DFT results

* Mn5O8 in C2/m, start: r²SCAN: spin-polarised G0W0 from r²SCAN (with PBEsol+U's spin-orbit coupling added) E_g (r²SCAN+G₀W₀+SOC) 2.05 eV, splitting between majority- and minority-spin CBMs in r²SCAN-based G0W0 with spin-orbit interaction 0.00 eV, energy of the lowest unoccupied d level above the conduction band minimum (G0W0 on r2SCAN, with SOC) 0.00 eV
* FeSbO4 in Cmmm, start: r²SCAN: spin-polarised G0W0 from r²SCAN (with r²SCAN+U's spin-orbit coupling added) E_g (r²SCAN+G₀W₀+SOC) 3.02 eV, splitting between majority- and minority-spin CBMs in r²SCAN-based G0W0 with spin-orbit interaction 0.00 eV, energy of the lowest unoccupied d level above the conduction band minimum (G0W0 on r2SCAN, with SOC) 0.00 eV